Computed values

| Compound | Space group | Method | Result |
|---|---|---|---|
| PbBi2Se4 | R-3m | derived from AMSET without the carriers' screening of phonons (r²SCAN's bands fitted to HSE06's, with spin-orbit coupling), and from the phonons' Boltzmann equation (r²SCAN+rVV10) | peak figure of merit with electrons at 600 K for the lattice scaled from 300 K 0.18 |
| AgInGeS4 | I-4 | r²SCAN+rVV10 | volume 23 Å³ per atom |